Simulation summary

Experimentally, unstrained TiO2 (anatase, I41/amd) has an electron mass of 1 m_e (smallest effective mass, slightly oxygen-deficient). When titanium(IV) oxide (P6422) ((0001)-plane biaxial strain: -1%) is calculated with GGA-PBEsol, the electron effective mass is 1.16 m₀. We ran mBJ on Zn5S4Se (I-4m2) ((001)-plane biaxial strain: -2.4%) and found that its electron effective mass is 0.26 m₀. When Na4Br3Cl (Pm-3m) (+2% biaxial strain parallel to (001), zero out-of-plane strain) is calculated with optB88-vdW, the electron effective mass is 0.35 m₀. We ran GGA-PBE on Pb2HfTiO6 (P4mm) and found that its electron effective mass is 0.88 m₀. We ran PBE+D3(BJ) on TiZrCl8 (P2) ((001)-plane biaxial strain: +1.5%) (remark: doubtful) and found that its electron effective mass is 5.91 m₀. When Zn2MgO3 (P3m1) ((0001)-plane biaxial strain: +1.5%) is calculated with vdW-DF-C09, the electron effective mass is 0.21 m₀. When GaAlSc2Cd2O8 (Pm) (lattice parameters set to Mg2Sc2AlGaO8 values) is calculated with GGA-PBEsol, the electron effective mass is 0.43 m₀. We ran GGA-PBEsol on Zr4HfO10 (I4/m) and found that its electron effective mass is 0.79 m₀. We ran GGA-PBEsol on AlNa3SiSe (Ima2) (remark: doubtful) and found that its electron effective mass is 0.18 m₀. When In4Se3S (P3m1) is calculated with PBE+D3(BJ), the electron effective mass is 0.09 m₀. We ran GGA-PBEsol on InGaSTe (Pmn21) (+3% uniaxial strain along [100]) and found that its electron effective mass is 0.23 m₀. We ran DFT-LDA on AlNa5Se2S2 (P21) and found that its electron effective mass is 0.23 m₀. We ran GGA-PBE on Zn5CdO6 (Pmm2) ((001)-plane biaxial strain: +2.4%) (remark: doubtful: the gap is so narrow that the bands may be inverted) and found that its electron effective mass is 0.08 m₀. When Sc2BiLuO6 (P4/mmm) (lattice parameters set to LuBiAl2O6 values) is calculated with GGA-PBE, the electron effective mass is 0.70 m₀. We ran PBE+SOC on α-caesium lead bromide (shear strain of +1.5% between the [001] and [110] directions) and found that its electron effective mass is 0.12 m₀. We ran r²SCAN on GaBP2 (P-4m2) and found that its electron effective mass is 0.25 m₀. When CdMg3Ge2Si2N8 (P1) (lattice parameters set to Mg3ZnGe2Si2N8 values) is calculated with r²SCAN, the electron effective mass is 0.32 m₀. When InScYN3 (I4mm) ((100)-plane biaxial strain: -1%) is calculated with r²SCAN (remark: doubtful), the electron effective mass is 0.33 m₀. We ran GGA-PBEsol on Al2PAs (R3m) and found that its electron effective mass is 0.32 m₀. We ran GGA-PBEsol on α-NaH2N and found that its electron effective mass is 0.43 m₀. We ran GGA-PBEsol on LaBe2N2Cl (P-6m2) and found that its electron effective mass is 0.68 m₀. We ran DFT-LDA on an ultrathin sheet of SnGeSe4 (under an in-plane biaxial strain of +1.2%) (remark: doubtful: the gap is so narrow that the bands may be inverted) and found that its electron effective mass is 0.36 m₀. We ran DFT-LDA on SnMg2SiN4 (I-4) ((100)-plane biaxial strain: +1.5%) and found that its electron effective mass is 0.27 m₀. We ran r²SCAN on Cu2CsCl3 (Cmcm) (+1.6% biaxial strain parallel to (001), zero out-of-plane strain) and found that its electron effective mass is 0.43 m₀.